r²SCAN predicts that Nb6Si5 in Ibam has an elastic modulus c11 of 362 GPa, an elastic modulus c12 of 134 GPa, an elastic modulus c13 of 114 GPa, an elastic modulus c22 of 390 GPa, an elastic modulus c23 of 94.3 GPa and an elastic modulus c33 of 343 GPa.
r²SCAN gives CaY2S3 in P-3m1 an elastic modulus c11 of 143 GPa, an elastic modulus c12 of 48.4 GPa, an elastic modulus c13 of 58.0 GPa, an elastic modulus c33 of 135 GPa, an elastic modulus c44 of 68.4 GPa and an elastic modulus c14 of 25.4 GPa.
r2SCAN+rVV10 gives C11H12O2S2 in P2_1 an elastic modulus c11 of 17.3 GPa, an elastic modulus c12 of 11.2 GPa, an elastic modulus c13 of 8.2 GPa, an elastic modulus c22 of 20.1 GPa, an elastic modulus c23 of 7.2 GPa and an elastic modulus c33 of 14.2 GPa.
r²SCAN gives Na4MoO5 in P-1 an elastic modulus c24 of 0.4 GPa, an elastic modulus c25 of 1.4 GPa, an elastic modulus c26 of 10.3 GPa, an elastic modulus c34 of 6.8 GPa, an elastic modulus c35 of 8.5 GPa and an elastic modulus c36 of -6.2 GPa.
r²SCAN predicts that RbCO2N4 in C2/c has an elastic modulus c44 of 9.5 GPa, an elastic modulus c55 of 7.8 GPa, an elastic modulus c66 of 6.8 GPa, an elastic modulus c15 of 10.2 GPa, an elastic modulus c25 of 6.4 GPa and an elastic modulus c35 of 2.0 GPa.
r2SCAN+rVV10 gives Ba2As2Se5 in P2_1 an elastic modulus c11 of 46.7 GPa, an elastic modulus c12 of 20.1 GPa, an elastic modulus c13 of 25.4 GPa, an elastic modulus c22 of 52.3 GPa, an elastic modulus c23 of 18.5 GPa and an elastic modulus c33 of 41.6 GPa.
r²SCAN gives CsCdPO4 in P21 an elastic modulus c46 of 2.3 GPa.
r²SCAN gives SrPd2Ga5 in Immm an elastic modulus c44 of 36.2 GPa, an elastic modulus c55 of 32.6 GPa and an elastic modulus c66 of 43.2 GPa.
r²SCAN gives HfNbB4 in P6/mmm an elastic modulus c11 of 610 GPa, an elastic modulus c12 of 99.7 GPa, an elastic modulus c13 of 153 GPa, an elastic modulus c33 of 458 GPa and an elastic modulus c44 of 255 GPa.
r2SCAN+rVV10 predicts that PtTe in P4_2/mmc has an elastic modulus c11 of 146 GPa, an elastic modulus c12 of 34.0 GPa, an elastic modulus c13 of 97.0 GPa, an elastic modulus c33 of 223 GPa, an elastic modulus c44 of 8.5 GPa and an elastic modulus c66 of 2.4 GPa.
r²SCAN predicts that MgGaF6 in Fm-3m has an elastic modulus c11 of 182 GPa, an elastic modulus c12 of 30.3 GPa and an elastic modulus c44 of 12.8 GPa.
r²SCAN predicts that YPd8Cu4 in I4/mmm has an elastic modulus c11 of 252 GPa, an elastic modulus c12 of 119 GPa, an elastic modulus c13 of 122 GPa, an elastic modulus c33 of 227 GPa, an elastic modulus c44 of 45.1 GPa and an elastic modulus c66 of 56.0 GPa.
r²SCAN predicts that Zr3Ti2Al4 in C2/m has an elastic modulus c44 of 66.4 GPa, an elastic modulus c55 of 75.8 GPa, an elastic modulus c66 of 96.0 GPa, an elastic modulus c15 of -7.6 GPa, an elastic modulus c25 of -2.5 GPa and an elastic modulus c35 of -16.6 GPa.
r2SCAN+rVV10 predicts that Y10Bi3Sb3 in P-62m has an elastic modulus c11 of 132 GPa, an elastic modulus c12 of 55.3 GPa, an elastic modulus c13 of 30.3 GPa, an elastic modulus c33 of 121 GPa and an elastic modulus c44 of 35.8 GPa.
r²SCAN predicts that SrCu2Ga5 in Immm has an elastic modulus c44 of 40.6 GPa, an elastic modulus c55 of 31.0 GPa and an elastic modulus c66 of 52.4 GPa.
r²SCAN gives KHo(CO3)2 in C2/c an elastic modulus c44 of 15.1 GPa, an elastic modulus c55 of 28.7 GPa, an elastic modulus c66 of 73.5 GPa, an elastic modulus c15 of 6.6 GPa, an elastic modulus c25 of -7.3 GPa and an elastic modulus c35 of 5.7 GPa.
r²SCAN predicts that Sr2MgSn2 in C2/m has an elastic modulus c44 of 27.5 GPa, an elastic modulus c55 of 31.7 GPa, an elastic modulus c66 of 28.8 GPa, an elastic modulus c15 of -1.1 GPa, an elastic modulus c25 of 3.4 GPa and an elastic modulus c35 of -3.9 GPa.
r2SCAN+U+rVV10 gives NaW6CCl18 in P1 an elastic modulus c45 of 0.0 GPa, an elastic modulus c46 of 0.2 GPa and an elastic modulus c56 of 0.1 GPa.
r²SCAN predicts that Mg3Pd2Si in C2/m has an elastic modulus c44 of 45.0 GPa, an elastic modulus c55 of 10.5 GPa, an elastic modulus c66 of 31.0 GPa, an elastic modulus c15 of 15.3 GPa, an elastic modulus c25 of -2.5 GPa and an elastic modulus c35 of 7.2 GPa.
r2SCAN+rVV10 gives C6H8N2O2 in P2_1/c an elastic modulus c44 of 15.6 GPa, an elastic modulus c55 of 13.5 GPa, an elastic modulus c66 of 8.5 GPa, an elastic modulus c15 of 2.4 GPa, an elastic modulus c25 of 1.7 GPa and an elastic modulus c35 of 7.9 GPa.
r2SCAN+U gives Zn2FeWO6 in P1 an elastic modulus c45 of -0.3 GPa, an elastic modulus c46 of 6.8 GPa and an elastic modulus c56 of 0.8 GPa.
r²SCAN gives dimolybdenum carbide (Mo2C) in R-3m an elastic modulus c11 of 473 GPa, an elastic modulus c12 of 168 GPa, an elastic modulus c13 of 199 GPa, an elastic modulus c33 of 516 GPa, an elastic modulus c44 of 78.3 GPa and an elastic modulus c14 of -10.0 GPa.
r2SCAN+rVV10 gives Ba6Te5S in C2/m an elastic modulus c46 of 10.9 GPa.
r²SCAN gives ScHf5N4 in C2/m an elastic modulus c46 of -3.6 GPa.